First-principles data

Sc3NbRh4 (P4/mmm, No. 123) / r2SCAN meta-GGA / permittivity at 633 nm (ε1) -5.3 / permittivity at 633 nm (ε2) 15
Hf3CoAl3Ge2 (P-62m) / r2SCAN meta-GGA / permittivity at 633 nm (ε1) 7.3 / permittivity at 633 nm (ε2) 25
TiNb2AuN (P4/mmm) / r2SCAN meta-GGA / permittivity at 633 nm (ε1) 2.7 / permittivity at 633 nm (ε2) 27
SrAgSi (I-4m2) / r2SCAN meta-GGA / permittivity at 633 nm (ε1) -2.0 / permittivity at 633 nm (ε2) 14